First-principles data

Cu (Fm-3m), pair of substitutional aluminum (replacing copper) and interstitial carbon atoms, supercell, N_sites = 108 | DFT-r2SCAN (remark: not checked against measurements; may not be converged with the k-mesh) | binding energy (most stable structure identified, positive for attraction and negative for repulsion) 0.012 eV
single Cs atom on freestanding monolayer h-BN with a tetravacancy (one N and its three nearest neighbours missing) | RPBE on r²SCAN+rVV10 geometries (remark: the same calculation in r2SCAN+rVV10 missed its lab check) | binding energy at the most stable site, relative to the free atom (positive = bound) 2.86 eV | saddle-point energy for permeation relative to the free atom -0.93 eV | energy of the lowest-energy site referenced to the adatom on the pristine sheet -2.96 eV | energy relative to an adatom on the pristine sheet at the transition state for passing through -1.03 eV
Ir (Fm-3m), C-C pair (interstitial C), 108-site supercell | PBEsol on rescaled r²SCAN geometries (remark: not checked against measurements; may not be converged with the k-mesh) | binding energy (most stable structure identified, positive for attraction and negative for repulsion) -0.037 eV
single Ca atom on freestanding pristine monolayer 1H-MoS2 | HSE06+rVV10 on r²SCAN+rVV10 geometries (remark: the same calculation in r2SCAN+rVV10 missed its lab check) | binding energy at the most stable site, relative to the free atom (positive = bound) 1.55 eV | saddle-point energy for permeation relative to the free atom 4.58 eV
isolated N atom on suspended pristine monolayer h-BN | rev-vdW-DF2 on r²SCAN+rVV10 geometries (remark: barely checked against measurements) | binding energy at the most stable site (relative to the free atom, positive if bound) 0.52 eV | energy relative to ½ N2 (at its deepest site) 4.60 eV
Al (Fm-3m), F_Al–H_i pair (with F off-center), 108-site cell, d(F–H) = 2.15 Å, 1 host neighbor in common, CN(F–Al) = 3, CN(H–Al) = 3 | PBEsol on rescaled r²SCAN geometries (remark: not checked against measurements; takes r2SCAN's k-mesh correction, which is too large for this functional; may include binding to the vacancy beside F; the interaction reaches far, so further shells and periodic images may matter) | binding energy (positive for attraction) 0.252 eV
one In atom on substrate-free monolayer 1H-MoS2 with a Mo-centred vacancy complex that includes all six S neighbours, three from each face | HSE06+rVV10 on r²SCAN+rVV10 geometries (remark: the same calculation in r2SCAN+rVV10 missed its lab check; the empty opening is metastable) | binding energy at the most stable site, relative to the free atom (positive = bound) 6.57 eV | energy of the lowest-energy site referenced to the adatom on the pristine sheet -5.08 eV
single Ru atom on freestanding pristine monolayer GaSe | r²SCAN+rVV10 (remark: this method missed its lab check) | binding energy at the most stable site, relative to the free atom (positive = bound) 5.05 eV | saddle-point energy for permeation relative to the free atom -1.30 eV | relative energy of the deepest site (zero: Ru atom in its bulk) 1.63 eV | transition-state energy for passing through the sheet, relative to bulk Ru 5.38 eV
one Na atom on free-standing monolayer 1H-WSe2 with a vacancy of one W and three of its Se neighbours (cut from the upper face) | rev-vdW-DF2 on r²SCAN+rVV10 geometries (remark: the same calculation in r2SCAN+rVV10 missed its lab check) | binding energy at the most stable site, relative to the free atom (positive = bound) 2.03 eV | saddle-point energy for permeation relative to the free atom -0.88 eV | energy of the lowest-energy site referenced to the adatom on the pristine sheet -1.51 eV | energy relative to an adatom on the pristine sheet at the transition state for passing through -0.36 eV
one Rh atom on free-standing monolayer 1H-MoS2 with two S vacancies, one in each face and as close as they can be, at 4% biaxial tension | r²SCAN+rVV10 (remark: this method missed its lab check) | binding energy at the most stable site, relative to the free atom (positive = bound) 5.31 eV | relative energy of the deepest site (zero: Rh atom in its bulk) 0.48 eV | energy of the lowest-energy site referenced to the adatom on the pristine sheet -2.10 eV
Au adatom on freestanding 1H-MoS2 (monolayer) with one Mo atom substituted by Nb | RPBE on r²SCAN+rVV10 geometries (remark: the same calculation in r2SCAN+rVV10 missed its lab check) | binding energy at the most stable site, relative to the free atom (positive = bound) 1.11 eV | saddle-point energy for permeation relative to the free atom 5.67 eV | energy of the lowest-energy site referenced to the adatom on the pristine sheet -0.78 eV | energy relative to an adatom on the pristine sheet at the transition state for passing through 6.00 eV
one niobium atom on free-standing graphene with a six-atom hole (one ring) whose 6 rim atoms are replaced by oxygen | rev-vdW-DF2 on r²SCAN+rVV10 geometries (remark: the same calculation in r2SCAN+rVV10 missed its lab check) | binding energy at the most stable site, relative to the free atom (positive = bound) 1.62 eV | energy of the lowest-energy site referenced to the adatom on the pristine sheet -0.15 eV
lone silver (Ag) atom on free-standing monolayer h-BN with a six-atom vacancy (one ring) singly H-terminated at each of 6 rim atoms | rev-vdW-DF2 on r²SCAN+rVV10 geometries (remark: the same calculation in r2SCAN+rVV10 missed its lab check) | binding energy at the most stable site, relative to the free atom (positive = bound) 0.22 eV | saddle-point energy for permeation relative to the free atom 0.64 eV | energy of the lowest-energy site referenced to the adatom on the pristine sheet -0.05 eV | energy relative to an adatom on the pristine sheet at the transition state for passing through 0.81 eV
one W atom on free-standing monolayer h-BN with a single B vacancy whose 3 rim atoms are replaced by O | HSE06+rVV10 on r²SCAN+rVV10 geometries (remark: the same calculation in r2SCAN+rVV10 missed its lab check; a lower state that displaces an atom of the sheet isn't counted) | binding energy at the most stable site, relative to the free atom (positive = bound) 0.30 eV | energy of the lowest-energy site referenced to the adatom on the pristine sheet 0.02 eV
one aluminum atom on free-standing graphene with a six-atom hole (one ring) whose 6 rim atoms are replaced by nitrogen | RPBE on r²SCAN+rVV10 geometries (remark: the same calculation in r2SCAN+rVV10 missed its lab check) | binding energy at the most stable site, relative to the free atom (positive = bound) 3.58 eV | energy of the lowest-energy site referenced to the adatom on the pristine sheet -2.93 eV
one Ti atom on free-standing graphene with a 21.8° tilt boundary of pentagons and heptagons | rev-vdW-DF2 on r²SCAN+rVV10 geometries (remark: the same calculation in r2SCAN+rVV10 missed its lab check) | binding energy at the most stable site, relative to the free atom (positive = bound) 2.75 eV | saddle-point energy for permeation relative to the free atom 1.37 eV | energy of the lowest-energy site referenced to the adatom on the pristine sheet -0.99 eV | energy relative to an adatom on the pristine sheet at the transition state for passing through 3.14 eV
one Cr atom on free-standing monolayer 1H-MoSe2 with one Se vacancy in the upper face | RPBE on r²SCAN+rVV10 geometries (remark: the same calculation in r2SCAN+rVV10 missed its lab check) | binding energy at the most stable site, relative to the free atom (positive = bound) 2.31 eV | saddle-point energy for permeation relative to the free atom 0.42 eV | energy of the lowest-energy site referenced to the adatom on the pristine sheet -1.67 eV | energy relative to an adatom on the pristine sheet at the transition state for passing through 1.06 eV
single Sc adatom on suspended graphene with a tetravacancy made by removing one C atom and its three neighbours, each of its 6 edge atoms terminated by one H | r²SCAN+rVV10 (remark: this method missed its lab check) | binding energy at the most stable site, relative to the free atom (positive = bound) 3.21 eV | saddle-point energy for permeation relative to the free atom -3.02 eV | relative energy of the deepest site (zero: Sc atom in its bulk) 0.99 eV | transition-state energy for passing through the sheet, relative to bulk Sc 1.18 eV | energy of the lowest-energy site referenced to the adatom on the pristine sheet -1.66 eV | energy relative to an adatom on the pristine sheet at the transition state for passing through -1.46 eV
Zn adatom on a free-standing GaS monolayer containing a single top-layer S vacancy | HSE06+rVV10 on r²SCAN+rVV10 geometries (remark: the same calculation in r2SCAN+rVV10 missed its lab check; may not be converged; a lower state that displaces an atom of the sheet isn't counted) | binding energy at the most stable site, relative to the free atom (positive = bound) 0.65 eV | energy of the lowest-energy site referenced to the adatom on the pristine sheet -0.51 eV
single Mg atom on freestanding pristine monolayer 1H-MoTe2 | RPBE on r²SCAN+rVV10 geometries (remark: the same calculation in r2SCAN+rVV10 missed its lab check) | binding energy at the most stable site, relative to the free atom (positive = bound) 0.01 eV | saddle-point energy for permeation relative to the free atom 2.40 eV
one Hf atom on free-standing monolayer 1H-MoS2 with one S vacancy in the upper face | RPBE on r²SCAN+rVV10 geometries (remark: the same calculation in r2SCAN+rVV10 missed its lab check) | binding energy at the most stable site, relative to the free atom (positive = bound) 5.73 eV | saddle-point energy for permeation relative to the free atom -0.95 eV | energy of the lowest-energy site referenced to the adatom on the pristine sheet -3.79 eV | energy relative to an adatom on the pristine sheet at the transition state for passing through 0.99 eV
one Pt atom on free-standing pristine monolayer h-BN, at 6% biaxial tension | HSE06+rVV10 on r²SCAN+rVV10 geometries (remark: the same calculation in r2SCAN+rVV10 missed its lab check) | binding energy at the most stable site, relative to the free atom (positive = bound) 2.00 eV | saddle-point energy for permeation relative to the free atom 1.53 eV
single Na atom on freestanding monolayer h-BN with a tetravacancy (one N and its three nearest neighbours missing) | rev-vdW-DF2 on r²SCAN+rVV10 geometries (remark: the same calculation in r2SCAN+rVV10 missed its lab check) | binding energy at the most stable site, relative to the free atom (positive = bound) 3.48 eV | saddle-point energy for permeation relative to the free atom -3.42 eV | energy of the lowest-energy site referenced to the adatom on the pristine sheet -3.32 eV | energy relative to an adatom on the pristine sheet at the transition state for passing through -3.27 eV
one Mo atom on free-standing graphene with a single C vacancy, at 2% biaxial tension | r²SCAN+rVV10 (remark: this method missed its lab check) | binding energy at the most stable site, relative to the free atom (positive = bound) 7.50 eV | saddle-point energy for permeation relative to the free atom -3.79 eV | relative energy of the deepest site (zero: Mo atom in its bulk) -1.51 eV | transition-state energy for passing through the sheet, relative to bulk Mo 2.20 eV | energy of the lowest-energy site referenced to the adatom on the pristine sheet -7.13 eV | energy relative to an adatom on the pristine sheet at the transition state for passing through -3.43 eV